We ran r2SCAN shifted to the HSE06 gap on LiPbClF2 [Cmcm] and found that its a-axis refractive index at 589 nm is 1.91, its refractive index n$_b$ at 589 nm is 1.81 and its c-axis refractive index at 589 nm is 1.88.
We ran r2SCAN shifted to the HSE06 gap on CaHfSi2O7 [C2] and found that its RI at 589 nm (6° from the c axis) is 1.72, its refractive index n$_b$ at 589 nm is 1.75 and its refractive index at 589 nm nearly normal to the bc plane is 1.76.
When trigonal Na$_3$H$_2$Cl [P$\bar{3}$m1] is calculated with r2SCAN shifted to the HSE06 gap, the ordinary-ray index of refraction at a wavelength of 589 nm is 1.68 and the c-axis refractive index at 589 nm is 1.66.
When monoclinic Rb$_2$Li$_2$PuO$_4$ [C2/m] is calculated with r2SCAN shifted to the HSE06 gap, the RI at 589 nm (8° from the c axis) is 1.77, the n(589 nm) at 14° from the a axis is 1.86 and the refractive index at 589 nm in a direction 8° from the b axis is 1.87.
When monoclinic K$_3$Ag(SCN)$_4$ [P2$_1$/c] is calculated with r2SCAN shifted to the HSE06 gap, the RI at 589 nm (6° from the c axis) is 1.67, the refractive index at 589 nm nearly normal to the bc plane is 1.90 and the refractive index n$_b$ at 589 nm is 1.92.
When orthorhombic Na$_5$BiTe$_4$ [Immm] is calculated with r2SCAN shifted to the HSE06 gap + SOC, the a-axis refractive index at 589 nm is 3.42, the refractive index n$_b$ at 589 nm is 3.20 and the c-axis refractive index at 589 nm is 3.47.
We ran r2SCAN+rVV10 shifted to the HSE06 gap on C16H13BrN4O4S [P-1] and found that its n(589 nm) at 38° from the a axis is 1.63, its refractive index at 589 nm in a direction 45° from the b axis is 2.05 and its RI at 589 nm (35° from the c axis) is 2.98.
When orthorhombic KSO$_2$Br [Pmmn] is calculated with r2SCAN+rVV10 shifted to the HSE06 gap, the a-axis refractive index at 589 nm is 3.12, the refractive index n$_b$ at 589 nm is 1.79 and the c-axis refractive index at 589 nm is 1.76.